{"compound": "Sr2CrO3", "space_group": "#71", "method": "GGA-PBEsol", "net magnetic moment μ [μB per atom]": 0.5}
{"compound": "Mn2AsSb", "space_group": "#187", "method": "HSE", "near-Fermi-level density of states (DOS, window half-width ≈ 0.4 eV) [states/eV per atom]": 0.324, "DOS spin polarization near E_F [%]": 6.64, "largest local spin magnetic moment μ_spin [μB]": 3.847}
{"compound": "La4Ag3AuSi4", "space_group": "#44", "method": "GGA-PBEsol", "V/N [A^3/atom]": 23}
{"compound": "CaSn2Bi2", "space_group": "#166", "method": "HSE", "remark": "doubtful: it includes the strain energy of another functional's geometry", "E_form [eV/atom]": -0.3}
{"compound": "MgHf4InN2", "space_group": "#187", "system": "(11-20) facet, 4.8 Å thick layer", "method": "r²SCAN", "work function Φ [eV]": 3.6}
{"compound": "Na2NiGaF7", "space_group": "Imma", "method": "r²SCAN", "remark": "not the ground state", "largest local spin magnetic moment μ_spin [μB]": 1.756}
{"compound": "RbCl2", "space_group": "#139", "method": "r2SCAN+SOC", "remark": "doubtful: it includes the strain energy of another functional's geometry", "E_form [eV/atom]": -1.5}
{"compound": "NiCuZnAl", "space_group": "#216", "system": "(110) facet, 6.1 Å thick layer", "method": "LDA", "work function Φ [eV]": 4.8}
{"compound": "Sr2Pd3AgBi4", "space_group": "P-4m2", "system": "neutral Ag interstitial, 30-atom cell, from the pure elements", "method": "GGA-PBEsol", "formation energy [eV]": 0.8}
{"compound": "BaSr3Pd", "space_group": "#107", "system": "Ba_i^0 defect, simulation box of 25 atoms", "method": "HISS", "near-Fermi-level density of states (DOS, window half-width ≈ 0.4 eV) [states/eV per atom]": 0.720}
{"compound": "Y4PSe2S", "space_group": "#10", "system": "Sb_P defect, 1 out of 4", "method": "rVV10", "near-Fermi-level density of states (DOS, window half-width ≈ 0.4 eV) [states/eV per atom]": 0.403}
{"compound": "CdPbAs2", "space_group": "I-42d", "system": "neutral As vacancy, 32-atom cell, from the pure elements", "method": "r²SCAN", "formation energy [eV]": 0.6}